First-principles data

Ru2CoCuAl2 (P4/mmm); HSE06; electronic DOS in a window of about ±0.2 eV centered on the Fermi energy 0.676 states/eV per atom
monoclinic Ag₂Sr₂Ge (C2/c, No. 15); HSE06; electronic DOS in a window of about ±0.2 eV centered on the Fermi energy 0.128 states/eV per atom
ScTiN (Pnma), (100) surface, 10.6 Å film; LDA (remark: doubtful: the cells may differ in a second way, such as a distortion that only some of them made, so their differences needn't come from the stated change); electronic DOS in a window of about ±0.2 eV centered on the Fermi energy 0.884 states/eV per atom
(101)-oriented tetragonal Zn₅Pd₄Hf surface (P4/mmm, No. 123), 6.0 Å film; PBEsol; electronic DOS in a window of about ±0.2 eV centered on the Fermi energy 0.548 states/eV per atom
rhombohedral Cu₅Rh (R32, No. 155); HSE06; electronic DOS in a window of about ±0.2 eV centered on the Fermi energy 0.299 states/eV per atom
Rh3Co4 (R-3m), (11-20) surface, 5.2 Å film; r2SCAN; electronic DOS in a window of about ±0.2 eV centered on the Fermi energy 0.770 states/eV per atom; spin polarization ratio near the Fermi energy -60.86 %; largest local spin magnetic moment μ_spin 2.216 μ_B
VPt4Pd2 (C2/m); PBEsol; electronic DOS in a window of about ±0.2 eV centered on the Fermi energy 0.978 states/eV per atom
Au₂MnMg, film with its surfaces parallel to the (110) planes, about 9 Å thick, with Cd for the outermost Mg; PBEsol; electronic DOS in a window of about ±0.2 eV centered on the Fermi energy 0.490 states/eV per atom; largest local spin magnetic moment μ_spin 4.074 μ_B
orthorhombic Al₂GaCuIr₂Ti₃ (Amm2, No. 38); r2SCAN; electronic DOS in a window of about ±0.2 eV centered on the Fermi energy 0.414 states/eV per atom
tetragonal BiAgMg (P4/nmm, No. 129); r2SCAN; electronic DOS in a window of about ±0.2 eV centered on the Fermi energy 0.146 states/eV per atom
(001)-oriented monoclinic PtSeTe surface (P2₁/m, No. 11), 13.6 Å film; rev-vdW-DF2 (remark: doubtful); electronic DOS in a window of about ±0.2 eV centered on the Fermi energy 0.371 states/eV per atom
(112̄0)-oriented trigonal HfNbCSn surface (P3̄m1, No. 164), 6.5 Å film; SG4; electronic DOS in a window of about ±0.2 eV centered on the Fermi energy 0.668 states/eV per atom
rhombohedral InCu₂IrSc₄ (R3̄m, No. 166); HSE06; electronic DOS in a window of about ±0.2 eV centered on the Fermi energy 0.495 states/eV per atom
Au2SbF8 (C2/m), sheet, 1 layer; r2SCAN+D3(BJ); electronic DOS in a window of about ±0.2 eV centered on the Fermi energy 0.053 states/eV per atom
(001)-oriented monoclinic AgBa₄Ge surface (C2/c, No. 15), 9.2 Å film; r2SCAN+SOC; electronic DOS in a window of about ±0.2 eV centered on the Fermi energy 0.911 states/eV per atom
(100)-oriented tetragonal Al₂Ni₂Y surface (I4/mmm, No. 139), 3.9 Å film; HSE06; electronic DOS in a window of about ±0.2 eV centered on the Fermi energy 0.809 states/eV per atom
(110)-oriented tetragonal FeMoTi₂ surface (P4/mmm, No. 123), 6.4 Å film; PBEsol; electronic DOS in a window of about ±0.2 eV centered on the Fermi energy 1.329 states/eV per atom; spin polarization ratio near the Fermi energy -8.39 %; largest local spin magnetic moment μ_spin 1.186 μ_B
(100)-oriented monoclinic Al₂Ni₃Co₂ surface (C2/m, No. 12), 3.7 Å film; PBEsol+SOC; electronic DOS in a window of about ±0.2 eV centered on the Fermi energy 1.416 states/eV per atom; largest local spin magnetic moment μ_spin 1.473 μ_B; largest orbital moment magnitude on any atom 0.122 μ_B
Zn₄Cr, film with its surfaces parallel to the (110) planes, about 13 Å thick ({210} on the underlying cubic axes); PBEsol; electronic DOS in a window of about ±0.2 eV centered on the Fermi energy 0.392 states/eV per atom; spin polarization ratio near the Fermi energy -13.04 %
tetragonal ZnRhRuTi (P4mm, No. 99); r2SCAN+SOC; electronic DOS in a window of about ±0.2 eV centered on the Fermi energy 0.490 states/eV per atom; mean Fermi velocity ⟨vF⟩ 4.175 10⁵ m/s
(112̄0)-oriented trigonal BiSnIn surface (P3m1, No. 156), 8.5 Å film; r2SCAN (remark: doubtful); electronic DOS in a window of about ±0.2 eV centered on the Fermi energy 0.477 states/eV per atom
(010)-oriented orthorhombic Au₄Ba₃ surface (Immm, No. 71), 11.7 Å film; r2SCAN+D3(BJ); electronic DOS in a window of about ±0.2 eV centered on the Fermi energy 0.540 states/eV per atom
(100)-oriented orthorhombic ZnPtHf surface (Cmcm, No. 63), 6.5 Å film; SG4 (remark: doubtful); electronic DOS in a window of about ±0.2 eV centered on the Fermi energy 0.667 states/eV per atom
Ag₅Pt₂, film with its surfaces parallel to the (100) planes, about 9 Å thick ({310} on the underlying cubic axes), with Hg for the outermost Ag; r2SCAN (remark: doubtful); electronic DOS in a window of about ±0.2 eV centered on the Fermi energy 0.401 states/eV per atom